[r2SCAN+rVV10] AuAsO2 (C2): mean Bader charge (Au) = 0.24 e, mean Bader charge (As) = 2.08 e, mean Bader charge (O) = -1.16 e
[DFT (r2SCAN)] Ga3Ir2Sc2Ge (Cm, no. 8): mean Bader charge (Sc) = 1.63 e, mean Bader charge (Ir) = -1.67 e, mean Bader charge (Ga) = 0.09 e, mean Bader charge (Ge) = -0.18 e
[r2SCAN+U] Fe3Mn3Li4Te2O16 (Cm, no. 8): mean Bader charge (Li) = 0.90 e, mean Bader charge (Mn) = 1.76 e, mean Bader charge (Fe) = 1.75 e, mean Bader charge (Te) = 3.35 e, mean Bader charge (O) = -1.30 e
[r2SCAN+rVV10] CuGdRbTe3 (Cmcm, no. 63): mean Bader charge (Rb) = 0.79 e, mean Bader charge (Gd) = 1.70 e, mean Bader charge (Cu) = 0.19 e, mean Bader charge (Te) = -0.89 e
[r2SCAN+rVV10] C8H4FNO2 (P21/c): mean Bader charge (C) = 0.44 e, mean Bader charge (H) = 0.23 e, mean Bader charge (O) = -1.18 e, mean Bader charge (N) = -1.35 e, mean Bader charge (F) = -0.68 e
[DFT (r2SCAN)] D022 VNi3 (I4/mmm): mean Bader charge (V) = 1.16 e, mean Bader charge (Ni) = -0.39 e
[DFT (r2SCAN)] InRuKH6 (P312, no. 149): mean Bader charge (K) = 0.84 e, mean Bader charge (Ru) = 0.20 e, mean Bader charge (In) = 1.16 e, mean Bader charge (H) = -0.37 e
[DFT (r2SCAN)] CsZnP3O9 (R3): mean Bader charge (Cs) = 0.93 e, mean Bader charge (Zn) = 1.50 e, mean Bader charge (P) = 3.86 e, mean Bader charge (O) = -1.56 e
[r2SCAN+rVV10] C10H13BrO4S (P-1, no. 2): mean Bader charge (C) = 0.18 e, mean Bader charge (H) = 0.07 e, mean Bader charge (O) = -1.27 e, mean Bader charge (S) = 2.54 e, mean Bader charge (Br) = -0.12 e
[DFT (r2SCAN)] AlNi2Sc2 (C2/c, no. 15): mean Bader charge (Sc) = 1.50 e, mean Bader charge (Ni) = -1.84 e, mean Bader charge (Al) = 0.67 e
[r2SCAN+U+rVV10] MnCoTlCl6 (P1, no. 1): mean Bader charge (Tl) = 0.82 e, mean Bader charge (Co) = 1.28 e, mean Bader charge (Mn) = 1.60 e, mean Bader charge (Cl) = -0.62 e
[r2SCAN+rVV10] InBiBa2Te5 (Cmc2_1, no. 36): mean Bader charge (Ba) = 1.42 e, mean Bader charge (Bi) = 0.84 e, mean Bader charge (In) = 0.78 e, mean Bader charge (Te) = -0.89 e
[DFT (r2SCAN)] ZnCo2Hf3 (P4/mmm, no. 123): mean Bader charge (Hf) = 1.28 e, mean Bader charge (Co) = -1.37 e, mean Bader charge (Zn) = -1.09 e
[DFT (r2SCAN)] HfNa2TeO6 (R-3, no. 148): mean Bader charge (Na) = 0.89 e, mean Bader charge (Hf) = 2.75 e, mean Bader charge (Te) = 3.55 e, mean Bader charge (O) = -1.35 e
[DFT (r2SCAN)] CuDyEuS3 (Pnma, no. 62): mean Bader charge (Eu) = 1.52 e, mean Bader charge (Dy) = 1.91 e, mean Bader charge (Cu) = 0.39 e, mean Bader charge (S) = -1.27 e
[DFT (r2SCAN)] Zn10Cu2Ca (Fmmm, no. 69): mean Bader charge (Ca) = 1.35 e, mean Bader charge (Cu) = -0.28 e, mean Bader charge (Zn) = -0.08 e